Computed values

WC run on ferroelectric orthorhombic hafnium oxide finished: theoretical bandgap energy = 4.37 eV [experimental value: HfO2 (phase not stated): band gap = 5.65 eV (300 K)]
GGA-PBE run on Pb2LuAsO6 (No. 123) finished: theoretical bandgap energy = 0.00 eV